DFT results

monoclinic HfO2 (#14), Zr(Hf)-Zr(Hf) complex, net magnetization 0 μB (q = 0), 1 μB (q = -1) | DFT (r2SCAN) (remark: one charge would lose its carrier to a band) | mass-weighted structural difference ΔQ = (Σ m_i ΔR_i²)^½ between charge states 0 and -1: 1.72 amu^½ Å | maximum ionic displacement between the 0 and -1 charge states: 0.16 Å
Al(CH3)2 adsorbed on Al-terminated θ-CuAl2(001) precovered with 1.1 iPr-amd per nm², 1.83 nm² cell, iPr-amd: N,N'-diisopropylacetamidinate | rev-vdW-DF2 | shortest adsorbate-to-substrate Al–Cu bond distance: 2.54 Å | shortest Al-Al bond length at the adsorbate/surface interface: 2.79 Å | longest intra-adsorbate Al-C bond length: 2.02 Å | longest intra-adsorbate C-H bond length: 1.11 Å